DFT results

With rev-vdW-DF2, we obtain for an ordered monolayer of the phosphonic acid C18H39O3P (R-PO(OH)2 → RPO3H* + ½ H2, R = octadecyl) on clean Ti(0001) (4.49 × 10¹⁴ molecules/cm², 1 per cell) (remark: this kind of calculation missed its lab check; r2SCAN+rVV10's magnetism here may be an artefact; such changes were mostly too negative; without spin, though the layer may be magnetic) a change in work function on coating of -2.10 eV. Calculations on Th substituting for Ir at the Σ9 (221)[1-10] symmetric tilt grain boundary in fcc Ir (one Th atom per 0.45 nm² of boundary, pulled along its normal at 0 K with the lateral lattice held, 76-site bicrystal 5.4 Å across at its narrowest with boundaries 13 Å apart, strain counted from the clean bicrystal's length, tension positive) with r2SCAN (remark: a rearranged structure's, as it has already given way in part) yield a normal stress (at 9% strain) of 20.3 GPa, a normal stress (at 12% strain) of 19.3 GPa, a normal stress (at 15% strain) of 21.4 GPa, a normal stress (at 15.75% strain) of 21.0 GPa and a normal stress (at 16.5% strain) of 20.8 GPa. With PBEsol, we obtain for the band of the bend of NH bonded to C and two Mo (mixed with the bend of CH bonded to two C and two Mo; the highest in wavenumber of 3 such; one mode per cell) at the reacting site after the step aniline → NHPh* + H* (aniline dissociates at a bond to H) on bare Mo(110) (1.1 nm² cell) (remark: not checked against measurements; the product may have lower forms) an infrared intensity (per cell, field normal to the surface) of 2.1 km/mol. With DD-r²SCAN, we obtain for a Pb-on-Zn substitution (PbZn) in zinc-blende ZnS [F$\bar{4}$3m] (total magnetization (μB): 1 for q = +1, 0 for q = 0) a mass-weighted displacement ΔQ between the charge states (+1/0) of 1.81 amu^½ Å and a largest displacement of an atom between the charge states (+1/0) of 0.12 Å. Calculations on the recoil ejection of Hf from the surface of rearranged form of bare monoclinic HfO2(001), then modified (added HCl: 0.9 per nm²) (kick along the outward normal to the Hf atom, which has 5 Hf-O and 1 Hf-Cl bonds to the surface and lies 1.97 Å below the highest atom, 1.06 nm² cell at 0 K, one trajectory after a recoil of 17.58 eV, the departing fragment being the kicked atoms with any ligands that hung on them, less any that have broken away) with r²SCAN molecular dynamics (remark: may be off, as the trajectory didn't conserve energy well) yield a kinetic energy of the departing fragment along the normal (at 112.3 fs) of 3.04 eV, a kinetic energy of the departing fragment along the normal (at 145.3 fs) of 1.68 eV, a kinetic energy of the departing fragment along the normal (at 182.8 fs) of 1.52 eV and a kinetic energy of the departing fragment along the normal (at 224.8 fs) of 1.10 eV. Calculations on the reaction Al(CH3)3(g) → Al(CH3)2* + CH3* (dissociative adsorption) at the two atoms of one dimer (bare Si and bare Si) on otherwise H-covered cubic SiC(001)-2×1 (3C polytype) (1.52 nm² simulation cell) with r²SCAN+rVV10 yield a length of the new Al-Si bond in the product of 2.50 Å and a length of the new C-Si bond in the product of 1.89 Å. With RPBE on rescaled rev-vdW-DF2 geometries, we obtain for Pd in place of one Ti atom 3.1 Å below the Si/Ti-terminated TiSi(210) surface (axes b < c < a) (remark: the same calculation in rev-vdW-DF2 missed its lab check on pure metals) a substitution energy (Pd taken from solid Pd, Ti returned to solid Ti) of 1.51 eV and a segregation energy (from the like site 5.1 Å deep, negative if this site is favored) of -0.14 eV. Calculations on a C-on-Si substitution paired with a Mg-on-Si substitution (CSi–MgSi) in alpha-quartz SiO$_{2}$ [P3$_{2}$21] (lowest formation energy configuration for each q) with HSE06 (remark: depends on the cell's size; not checked against measurements) yield a lowest principal value of the elastic dipole (positive if it expands the crystal) (charge 0) of -17.3 eV, a middle principal value of the elastic dipole (positive if it expands the crystal) (charge 0) of 4.6 eV and a highest principal value of the elastic dipole (positive if it expands the crystal) (charge 0) of 9.1 eV. Calculations on one N2 molecule in glassy Na$_{2}$Si$_{2}$O$_{5}$ with PBE0-D3(BJ) on r²SCAN+rVV10 geometries (remark: not checked against measurements; a learned potential made the glass; in some cells a lower path may be missing, or what the saddle joins is unconfirmed, or the barrier is only a lower bound for its path, or one of the path's saddles is unconfirmed, so the barrier may be too low) yield a barrier to permeation (highest point of the easiest path through the glass, relative to the free gas, median over 5 cells) of 1.54 eV and a barrier to diffusion (highest point of the easiest path through the glass, relative to the lowest site, median over 5 cells) of 1.53 eV. With HSE06 + transition-state theory with a kT/h prefactor, we obtain for an O vacancy near the interface of SiO2 on the polar faces of 4H-SiC (model 3) (0.6 Å into the amorphous SiO2 from interface 2, the C face, (000-1), of 4H-SiC against SiO2, total charge +1, reaction: among the atoms of Si-H-C, a step that breaks C-H and Si-H and forms C-Si and O-H) (remark: one path at one site in one model; a more direct path may be much lower; the products have a lower arrangement; not checked against measurements) a log10 of the zero-point-corrected reverse rate per second (at 125 °C) of 0.7 and a log10 of the zero-point-corrected reverse rate per second (at 400 °C) of 5.9. Calculations on Na interstitial at a perfect basal screw dislocation in hexagonal GaN [P6$_{3}$mc] (Burgers vector 1/3⟨11-20⟩, line along ⟨11-20⟩, core structure: shuffle set, in the middle of a six-membered ring, one defect per 12.7 Å of line) with r2SCAN (remark: this method missed its lab check in Si; the core shifts or is rebuilt, so it depends on the defects' spacing) yield a binding energy to the dislocation (positive if they attract, charge +1) of 0.65 eV. Calculations on the reaction SiH2Cl* → SiH2* + Cl* (decomposition of an adsorbed fragment; the group's Cl moves to a surface Si atom that is three or more bonds from its site, and its Si atom bonds to a surface Si atom that is two bonds from its site) at the two atoms of one dimer (Si-SiH2Cl and Si-Cl) on otherwise clean Si (001)-2×1 surface with −1.5% in-plane lattice strain (2.29 nm² simulation cell) with transition-state theory on HSE06-D3(BJ)//r²SCAN+rVV10 (remark: r2SCAN+rVV10 missed its lab check on barriers; a state with two lone dangling bonds may have a lower, spin-polarized form; the reference surface relaxed to a lower form) yield a log10 of the rate constant of crossing the barrier in s⁻¹ (400 °C) of 8.4, a log10 of the rate constant of crossing the barrier in s⁻¹ (600 °C) of 9.2, a log10 of the rate constant of crossing the barrier in s⁻¹ (800 °C) of 9.6 and a log10 of the rate constant of crossing the barrier in s⁻¹ (1000 °C) of 10.0. Calculations on Pt in an interstitial position (Pt$_\text{i}$) in corundum (Al$_{2}$O$_{3}$) (total magnetization (μB): 1 for q = +1, 0 for q = 0) with r2SCAN (remark: one vibration describes it poorly; such barriers missed their lab check, and real ones can be far lower) yield a classical capture barrier from the configuration-coordinate curves (electron capture at charge +1) of 2.31 eV, a Marcus capture barrier (electron capture at charge +1) of 0.58 eV, a classical capture barrier from the configuration-coordinate curves (hole capture at charge 0) of 0.92 eV and a Marcus capture barrier (hole capture at charge 0) of 0.21 eV. Calculations on an O atom (bonded to 2 In and 2 Zn; 3.00 Å from the defect) (the lower in shift of 2 such) at an O vacancy holding one H (charge +1; as H on metal; the missing O was bonded to 2 In and 2 Zn; nearest metals In at 1.9 Å, Zn at 2.0 Å, Zn at 2.2 Å, In at 3.0 Å and Ga at 3.0 Å) in amorphous In-Ga-Zn oxide (In:Ga:Zn = 1:1:4) with r2SCAN (remark: not checked against measurements; a learned potential made the glass; without the cell's charged background, about 0.2 eV higher per unit of positive charge; with the core hole its sign may differ) yield an initial-state O 1s binding-energy shift (relative to its element's mean in the defect-free film) of -0.32 eV and an initial-state O 1s binding-energy shift (relative to the same atom without the defect) of 0.02 eV. Calculations on an O atom (bonded to 2 Ga and 1 Zn; 3.08 Å from the defect) at an O vacancy with one H 2.5 Å away (charge +1; as H on metal; the missing O was bonded to 3 Ga; the metals nearest to the vacant site are Ga at 1.8 Å, Ga at 2.2 Å, Ga at 2.3 Å, Zn at 2.8 Å and Ga at 3.1 Å) in a-InGaZnO (In:Ga:Zn = 1:4:1) with LAK on r²SCAN geometries (remark: such values missed their lab check; a learned potential made the glass) yield a quadrupole coupling C_Q of ¹⁷O of 4.31 MHz. With transition-state theory on RPBE with PBEsol's prefactor, we obtain for a single Mn adatom at an A step (with a square microfacet) of Ru(0001) (remark: the same calculation in r2SCAN+rVV10 missed its lab check on barriers) a rate per path of descending the step by a hop (25 °C) of 910000 s⁻¹, a rate per path of descending the step by a hop (100 °C) of 1.8e+07 s⁻¹, a rate per path of descending the step by a hop (250 °C) of 5.5e+08 s⁻¹ and a rate per path of descending the step by a hop (400 °C) of 3.7e+09 s⁻¹. With HSE06, we obtain for an I-on-As substitution (IAs) in tetragonal ordered AlSb$_{0.5}$As$_{0.5}$ [P$\bar{4}$m2] (ordered alloy) (remark: a further charge may be stable) a highest stable charge of 2 e and a lowest stable charge of 0.00 e. With DD-PBE0, we obtain for an H-occupied O vacancy in amorphous In-Hf oxide with In:Hf = 5:1 (at E$_{F}$ = E$_{CBM}$, against ½O$_{2}$ and ½H$_{2}$) (remark: a learned potential made the glass; not checked against measurements; some of its traps are shallow in r2SCAN, and may ionise in a larger cell) a standard deviation over sites of the formation energy (charge -1) of 0.72 eV. With HSE06, we obtain for an H-occupied O vacancy in amorphous In-W oxide with In:W = 5:1 (remark: a learned potential made the glass; not checked against measurements; leaves out levels buried in the valence band; some of its traps are shallow in r2SCAN, and may ionise in a larger cell) a standard deviation over sites of the filled Kohn-Sham defect level (charge -1) of 0.39 eV. Calculations on diamond(100)-(2×1), with one H on each dimer atom, after replacing 4.0 H per nm² by Br (in-plane supercell area: 1.01 nm2) with r²SCAN+rVV10 yield a number of broken back bonds in the cell of 0. With PBEsol on HSE06 geometries, we obtain for a B-on-Al substitution paired with an Y-on-Al substitution (BAl–YAl) in w-AlN (charge -1, spin 1/2, about Cs symmetry, nucleus: Al with 4 N at 1.85 to 1.90 Å, 4.6 Å from the atom with the most spin) a quadrupole coupling eQVzz/h of ²⁷Al of 2.33 MHz and a net spin on the atom (in its Voronoi cell) of 0.008 electrons. With RPBE//r²SCAN+rVV10, we obtain for the reaction La(dmae)2* + F* + Hdmae(g) → La(dmae)3* + HF(g) (dmae = 2-dimethylaminoethoxide) at a top La atom (originally bonded to 9 F) on LaF$_{3}$(0001) (in-plane supercell area: 1.33 nm2) (remark: not checked against measurements; a state may be metastable; crowded by its periodic images) a reaction energy of the ligand's uptake of 1.60 eV. Calculations on a Zn atom (bonded to 4 O; 3.16 Å from the defect) at an O vacancy holding one H (charge +1; as H on metal; the missing O was bonded to 4 Zn; nearest metals Zn at 1.9 Å, Zn at 1.9 Å, Zn at 2.4 Å, Zn at 3.1 Å and Zn at 3.2 Å) in amorphous indium-zinc oxide (1:2 In:Zn) with HSE06 on r²SCAN geometries (remark: such values missed their lab check; a learned potential made the glass) yield a quadrupole coupling C_Q of ⁶⁷Zn of -23.3 MHz. With r²SCAN ΔSCF on r²SCAN+rVV10 geometries, we obtain for a C atom (bonded to 2 C and Si) of intact adsorbed SiPh(OMe)3 on bare Cu(111) (coverage 0.67 per nm²) (remark: its lab check passed, but had no case like this) a core-level C 1s binding energy (from the Fermi level, calibrated to one measured line) of 284.19 eV.